Q: What does HSE06 ΔSCF on r²SCAN geometries give for a hydroxyl's O at interstitial H (charge -1; with two electrons trapped on metals) in amorphous In-Ga-Zn-O (In:Ga:Zn = 4:2:3) (remark: a learned potential made the glass; most sites may ionize in a larger cell; some sites include a lasting rearrangement of the glass; most sites are probably less stable than at charge +1)?
A: The 1σ spread of the O 1s core-level binding-energy shift over 24 sites is 0.44 eV.